r2SCAN+rVV10 gives CuNa2As (space group Cmcm, #63) a theoretical density of 3.76 g/cc, a ΔE vs. competing phases of -28 meV/atom and an E_coh per atom of 2.81 eV atom⁻¹.
r2SCAN+rVV10 predicts that YPdGa (space group Pnma) has a theoretical density of 7.58 g/cc, a ΔE vs. competing phases of -46 meV/atom, an E_coh per atom of 4.89 eV atom⁻¹ and a density of states at the Fermi level of 0.55 per eV per atom.
r2SCAN gives CoCu3Al4 (space group P4/mmm) a theoretical density of 5.95 g/cc, a ΔE vs. competing phases of 20 meV/atom, an E_coh per atom of 4.15 eV atom⁻¹ and a density of states at the Fermi level of 0.16 per eV per atom.
r2SCAN predicts that rubidium bromate (space group R3m, #160) has a theoretical density of 3.94 g/cc, a ΔE vs. competing phases of 134 meV/atom and an E_coh per atom of 2.80 eV atom⁻¹.
r2SCAN predicts that Sn3AuBa (space group I4mm, #107) has a theoretical density of 8.02 g/cc, a ΔE vs. competing phases of -18 meV/atom, an E_coh per atom of 3.61 eV atom⁻¹ and a density of states at the Fermi level of 0.23 per eV per atom.
r2SCAN+rVV10 gives In2Sr3P4 (space group Pnnm, #58) a theoretical density of 4.27 g/cc, a ΔE vs. competing phases of -12 meV/atom and an E_coh per atom of 3.84 eV atom⁻¹. Experiment gives it a density of 4.28 g/cm³ (orthorhombic, X-ray density).
r2SCAN gives AlPdPr (space group P-62m, #189) a theoretical density of 7.06 g/cc, a ΔE vs. competing phases of 8 meV/atom and a density of states at the Fermi level of 0.59 per eV per atom.
r2SCAN+rVV10 predicts that NiMg4 (space group I4/m, #87) has a theoretical density of 2.81 g/cc, a ΔE vs. competing phases of 22 meV/atom, an E_coh per atom of 2.47 eV atom⁻¹ and a density of states at the Fermi level of 0.33 per eV per atom.
r2SCAN gives Sn3Fe2CdCu6S12 (space group I-4, #82) a theoretical density of 4.61 g/cc, a ΔE vs. competing phases of 24 meV/atom and an E_coh per atom of 3.76 eV atom⁻¹.
r2SCAN predicts that lukkulaisvaaraite (Pd14Ag2Te9) has a theoretical density of 9.71 g/cc, an E_coh per atom of 3.67 eV atom⁻¹ and a density of states at the Fermi level of 0.37 per eV per atom. When Pd14Ag2Te9 (I4/m) is measured, the density is 9.993 g/cm³ (lukkulaisvaaraite, calculated from X-ray cell).
r2SCAN gives Y6Ca2RaO12 (space group P-6, #174) a theoretical density of 5.56 g/cc, a ΔE vs. competing phases of 35 meV/atom and an E_coh per atom of 6.66 eV atom⁻¹.
r2SCAN predicts that GaV5C2 (space group Immm, #71) has a theoretical density of 6.39 g/cc, a ΔE vs. competing phases of 43 meV/atom, an E_coh per atom of 5.64 eV atom⁻¹ and a density of states at the Fermi level of 0.39 per eV per atom.
r2SCAN gives Na2Sn(C2O4)2 (space group C2/c) a theoretical density of 3.00 g/cc, a ΔE vs. competing phases of 88 meV/atom and an E_coh per atom of 5.36 eV atom⁻¹.
r2SCAN gives Zn2SrO3 (space group Cmc21, #36) a theoretical density of 5.19 g/cc, a ΔE vs. competing phases of 22 meV/atom and an E_coh per atom of 4.26 eV atom⁻¹.
r2SCAN+rVV10 predicts that Zn2BaO3 (space group Immm, #71) has a theoretical density of 6.67 g/cc, a ΔE vs. competing phases of 8 meV/atom and an E_coh per atom of 4.45 eV atom⁻¹.
r2SCAN gives Sr2ErBiO6 (space group P21/c) a theoretical density of 7.34 g/cc and a ΔE vs. competing phases of -52 meV/atom.